Calculated properties

crystal & system & theory & remark & energy change on moving the solute from a substitutional site in bulk Mo to the most stable segregation site [eV] \\
\hline
S at the Σ9 (221)[1-10] symmetric tilt grain boundary in bcc Mo & one solute atom per 0.89 nm² & RPBE & the same calculation in r2SCAN missed its lab check & -2.38 \\